{"compound": "interstitially incorporated Ta in amorphous InGaZnO4", "system": "charge state q = +5, lowest-energy site per supercell, averaged over supercells", "method": "DFT (r2SCAN)", "remark": "this method missed its lab check; a learned potential made the glass", "nearest-neighbor distance of Ta [Å]": 1.90}